DFT results

1. barium metatitanate (BaTiO3) (No. 20), +0.8% biaxial strain in the (001) plane: PET-OMAD-S+D3(BJ) (machine-learned potential) strain energy Es 1.479 meV/atom, half-trace of the in-plane stress tensor (compression negative) 2.268 GPa
2. Ta3Al3C5 (P63/mmc): DFT-PBEsol cell parameter a 3.240 Å, lattice constant c 26.64 Å, calculated density 9.377 g/cc, average distance from each atom to its closest neighbor 2.080 Å, shortest C nearest-neighbour distance 1.871 Å, longest C–neighbour distance in the first coordination sphere 2.251 Å
3. WTe3O12 (Pm), on the lattice of WMo3O12: HSEsol calculated band gap 0.00 eV
4. TaMoCo6 (P4/mmm), +3% biaxial strain in the (001) plane: MACE-MPA-0 (machine-learned potential) mean atomic volume 12.2 Å³ per atom
5. SiHfCN (No. 123): DFT-PBEsol formation energy -0.34 eV per atom
6. MoRu2Al (No. 225), at 3 GPa: r2SCAN+rVV10 density of states N(E) averaged over approximately EF ± 0.2 eV 0.880 states/eV per atom, Fermi velocity averaged over the Fermi surface 2.567 10⁵ m/s
7. HfZrTi2O8 (No. 115), -2.4% biaxial strain in the (110) plane: DFT-PBEsol mean atomic volume 12.4 Å³ per atom
8. Cu2ScAlO4 (No. 12), +1% uniaxial strain along [010], other dimensions held: DFT (r2SCAN) (remark: doubtful) directional harmonic mean hole mass ⟨1/mh*⟩⁻¹ 4.871 m0
9. Mg3Zn3Ga4N8 (C2): DFT-PBE electron effective mass 0.13 m0
10. InGa2AlP4 (No. 6): DFT-PBE formation energy -0.40 eV per atom
11. AgCuSnBi (P3m1): DFT-PBEsol density of states N(E) averaged over approximately EF ± 0.2 eV 0.382 states/eV per atom, Fermi velocity averaged over the Fermi surface 8.628 10⁵ m/s
12. Zr4Pt3NiGe4 (R3m): MACE-MPA-0 (machine-learned potential) minimum optical phonon frequency ω_min at the Γ point (imaginary modes negative) 50.19 cm-1
13. TiMo (No. 65): DFT-PBEsol mean atomic volume 15.4 Å³ per atom
14. CaTiMoO6 (No. 149), -1% uniaxial strain along [0001]: DFT-PBE calculated band gap 2.55 eV
15. dilithium nickel tetrafluoride (Li2NiF4) (No. 74): DFT (r2SCAN) total magnetic moment per atom 0.29 μB per atom
16. TaPtS4 (No. 10), at 1.5 GPa: optB88-vdW density of states N(E) averaged over approximately EF ± 0.2 eV 0.574 states/eV per atom